Calculated properties

Compound & Case & Method & Remark & Result \\
\hline
amorphous Ga2O3 & Ga atom (bonded to 5 O; 3.24 Å from the defect) at an O vacancy with one H 2.4 Å away (charge -1; as H on metal; the missing O was bonded to 4 Ga; the metals nearest to the vacant site are Ga at 1.2 Å, Ga at 1.5 Å, Ga at 3.2 Å, Ga at 3.4 Å and Ga at 3.4 Å) & LAK on r2SCAN geometries & such values missed their lab check; a learned potential made the glass; metals trap two of the electrons & quadrupole interaction constant C_Q of the ⁷¹Ga nucleus 18.9 MHz \\
amorphous In-Ga-O with In:Ga = 1:2 & Ga atom (bonded to 4 O; 3.54 Å from the defect) at an O vacancy (charge +2; the missing O was bonded to 1 In and 2 Ga; nearest metals Ga at 2.0 Å, Ga at 2.1 Å, In at 2.2 Å, Ga at 3.3 Å and Ga at 3.5 Å) & HSE06 on r2SCAN geometries & such values missed their lab check; a learned potential made the glass & quadrupole interaction constant C_Q of the ⁷¹Ga nucleus -24.4 MHz \\
amorphous Ga-Zn-O with Ga:Zn = 5:1 & Ga atom (bonded to 5 O; to 4 O without the defect; 2.79 Å from the defect) at an O vacancy (charge +2; the missing O was bonded to 3 Ga; nearest metals Ga at 1.5 Å, Ga at 2.0 Å, Ga at 2.8 Å, Ga at 3.0 Å and Ga at 3.4 Å) & HSE06 on r2SCAN geometries & such values missed their lab check; a learned potential made the glass & quadrupole interaction constant C_Q of the ⁷¹Ga nucleus -14.6 MHz \\
amorphous In-Ga-O with In:Ga = 1:5 & Ga atom (bonded to 4 O; 3.38 Å from the defect) at an O vacancy with two H 4.0 and 5.8 Å away (charge +2; as one H on metal and a hydroxyl; the missing O was bonded to 3 Ga; the metals nearest to the vacant site are Ga at 2.1 Å, Ga at 2.2 Å, Ga at 2.6 Å, Ga at 2.8 Å and Ga at 3.0 Å) & r2SCAN meta-GGA & such values missed their lab check; a learned potential made the glass; includes a lasting rearrangement of the glass & quadrupole interaction constant C_Q of the ⁷¹Ga nucleus 12.2 MHz; electric field gradient asymmetry parameter 0.78 \\
amorphous Ga-Zn-O with Ga:Zn = 2:1 & Ga atom (bonded to 4 O; 3.64 Å from the defect) at interstitial H (charge +1; as a hydroxyl; nearest metals Ga at 2.4 Å, Zn at 2.5 Å, Ga at 2.6 Å, Ga at 3.0 Å and Ga at 3.1 Å) & HSE06 on r2SCAN geometries & such values missed their lab check; a learned potential made the glass & quadrupole interaction constant C_Q of the ⁷¹Ga nucleus 7.9 MHz \\
In-Ga-Zn oxide (amorphous, 1:4:1 metal atomic ratio) & Ga atom (bonded to 4 O; 3.35 Å from the defect) at an O vacancy with one H 2.0 Å away (charge -1; as H on metal; the missing O was bonded to 1 In and 2 Ga; the metals nearest to the vacant site are Ga at 1.5 Å, In at 1.6 Å, Ga at 2.3 Å, Ga at 3.3 Å and Zn at 3.6 Å) & HSE06 on r2SCAN geometries & such values missed their lab check; a learned potential made the glass; metals trap two of the electrons, and in HSE06 such forms are almost never as stable as charge +1; the sign means little, as η is near 1 & quadrupole interaction constant C_Q of the ⁷¹Ga nucleus 14.8 MHz \\